DFT results

With r2SCAN with semicore states, we obtain for an O atom (bonded to 2 In, 1 Ga and 1 Zn at 1.85 to 2.24 Å) in non-crystalline InGaZnO4 (melt-quench model no. 6, without defects) (remark: such values missed their lab check; a learned potential made the glass) a quadrupole coupling C_Q of ¹⁷O of 3.76 MHz.